DFT results

formula; symmetry; method; result
TiCrGaC; P6_3mc; r²SCAN; "EFG tensor eigenvalue V_zz for Ti 2.56 ×10²¹ V/m²; EFG asymmetry (Ti) 0.02; Ti quadrupolar coupling constant C_Q (absolute value) 15.3 MHz; highest NQR transition frequency for Ti 3.27 MHz; EFG tensor eigenvalue V_zz for Cr 0.85 ×10²¹ V/m²; EFG asymmetry (Cr) 0.86"
TiV2Sb; Ama2; r²SCAN; "Ti 3d orbital occupancy per atom 3.1; band center ε_3d − E_F of occupied Ti states -1.51 eV; V 3d orbital occupancy per atom 4.1; band center ε_3d − E_F of occupied V states -1.36 eV; Sb 5s orbital occupancy per atom 1.5; band center ε_5s − E_F of occupied Sb states -10.78 eV"